First-principles data

compound & space group & theory & elastic tensor component C$_{44}$ [GPa] & Poisson's ratio (Voigt–Reuss–Hill average) & speed of sound (longitudinal, polycrystalline) [km/s] & polycrystalline transverse sound velocity [km/s] & elastic Debye temperature θ$_{D}$ [K] \\
\hline
V8Ir & I4/mmm & MACE-MPA-0 (machine-learned potential) & 54.83 & 0.359 & 6.048 & 2.836 & 399.4 \\